Calculated properties

| crystal | symmetry | system | theory | volume [Å^3/atom] |
|---|---|---|---|---|
| PbSrHfSnO₆ | #47 | at 12 GPa | PBE | 13.2 |